DFT results

GGA-PBEsol run on HfZrTi2O8 (C2/m), (100)-plane biaxial strain: -0.5% finished: theoretical smallest direct gap = 2.151 eV
GW (G₀W₀@PBEsol) run on SiGeO4 (Cmmm) finished: theoretical smallest direct gap = 5.280 eV